MACE-MPA-0 (machine-learned potential) predicts that the lanthanum ruthenium nickel silicide La2RuNi3Si4 [P-4m2] has a modulus of rigidity (Hill average) of 51.95 GPa, a Young's modulus (Voigt–Reuss–Hill average) of 133.7 GPa, an elastic constant C11 of 182.6 GPa, an elastic constant C12 of 55.10 GPa, an elastic constant C13 of 79.41 GPa and an elastic constant C33 of 148.0 GPa. rSCAN predicts that a two-dimensional crystal of alpha-magnesium dichloride (1L nanosheet) has a direction-averaged hole mass mh (harmonic mean) of 0.981 m0. HSEsol predicts that a neutral I vacancy (next to 1 Mg and 2 V) in a sheet of MgVI4 (36-atom cell) has a calculated maximum gap around the Fermi energy of 1.578 eV, a calculated energy gap between occupied and unoccupied states of 1.520 eV, a total magnetization of the cell of 19 μB and a maximum spin magnetic moment on a single atom of 2.861 μB. HSEsol gives the (010) surface of Sc6GeTe5 [C2/m] (slab thickness = 6.1 Å) a DOS within ~0.2 eV of EF of 0.400 states/eV per atom.